dangling bond on an O atom bonded to three Hf, near the interface between amorphous HfO2 and 1L MoS2, 2.0 Å into the amorphous HfO2 from interface 1 by HSE06+D3(BJ) (remark: one site in one model; the glass itself may hold the carrier; the carrier is trapped on other atoms nearby; this method missed its lab check) => 0/-1 transition energy above the valence-band top of single-layer MoS2 0.31 eV, transition level below conduction band of monolayer MoS2 (0/-1) 1.81 eV, defect level (0/-1) above EV of a-HfO2 1.14 eV, (0/-1) charge transition level below the CBM of amorphous HfO2 4.42 eV